Calculated properties

* Ba4S3O (P-43m): HSE06 calculated bandgap energy 3.38 eV
* AlSnS2 (R-3m), (11-20) surface, 5.2 Å film: MACE-MPA-0 (machine-learned potential) surface energy 0.53 J/m²
* HfPdIn2 (P4/mmm): r2SCAN DOS near EF (about ±0.4 eV) 0.386 states/eV per atom
* K2CaMgAs2 (P-4m2), Sn substituting for As, 1 in 8: r2SCAN+rVV10 energy of substitution 2.20 eV
* Nb5C2 (P-1): r2SCAN DOS near EF (about ±0.4 eV) 0.585 states/eV per atom
* ordered W0.75Mo0.25N (Pmn2_1): HSE06 DOS near EF (about ±0.4 eV) 0.443 states/eV per atom
* (11-20) NaTl2CrCl6 surface (P-3m1), 6.9 Å slab: r2SCAN magnetic moment 0.30 μ_B/atom
* (1 1 0) Sn3Te surface (P4/mmm), 12.3 Å slab: PET-OMat-S (machine-learned potential) surface energy 0.18 J/m²
* ordered CdSn0.75Ge0.25As2 (C2): vdW-DF-cx calculated bandgap energy 0.00 eV
* (10-11) Ta5Nb2Ni6 surface (R-3m), 12.5 Å slab: PBEsol surface energy 3.00 J/m²
* PdTl2Cl6 (Fm-3m): MACE-MPA-0 (machine-learned potential) volume per atom 27.7 Å^3/atom
* (1 1 0) Sr2AuBi surface (Fm-3m), 11.1 Å slab: PBEsol surface energy 0.54 J/m²